DFT results

Formula & Case & Functional & Remark & d_min(Si–C) [Å] & Distance from Si to its farthest bonded C neighbor [Å] & d_Si-Cl [Å] & Si(adsorbate)-O(surface) bond distance [Å] & Height z (z = 0 at the top heavy atom of the adsorbate-free surface) [Å] \\
\hline
hydroxylated monoclinic HfO2(-111), with 2.3 terminal OH and 2.3 bridging OH per nm² & Si atom (in C2H6ClSi; bonded to 2 C and Cl, and to O of the surface) of reacted SiMe2Cl2 (split into C2H6ClSi (on Hf and O) and Cl (on Hf)), coverage 0.76 per nm² & r2SCAN+rVV10 & other products may be lower & 1.84 & 1.86 & 2.15 & 1.61 & 1.5 \\